Q: What does PBEsol give for Zn3Hg3Se5Te in P3m1, #156?
A: The shear modulus (Hill average) is 18.11 GPa, the Young's modulus (Hill average) is 48.81 GPa, the elastic constant C11 is 78.00 GPa, the elastic constant C12 is 38.83 GPa, the elastic constant C13 is 38.06 GPa and the elastic constant C33 is 97.90 GPa.

Task: estimate the r2SCAN+D3(BJ) result for InSiTe3 in P-31m, #162 (-0.5% isotropic strain within the (0001) plane).
Answer: calculated smallest direct gap 0.952 eV

Task: estimate the PBEsol result for Fe5Sn2Si in Cmmm, #65 (-1.5% strain applied along the [010] axis) (remark: not the ground state).
Answer: longest distance from Sn to its first shell of neighbours 3.008 Å and mean transverse strain 0.639 %

Q: What does r²SCAN give for Pt6GaGe in I-42m, #121 (-0.8% isotropic strain within the (001) plane)?
A: The lattice constant a is 5.471 Å, the lattice constant c is 8.036 Å, the density is 18.13 g/cm³, the mean distance to the nearest neighbour is 2.560 Å, the shortest distance from Ge to its first shell of neighbours is 2.492 Å and the longest distance from Ge to its first shell of neighbours is 3.113 Å.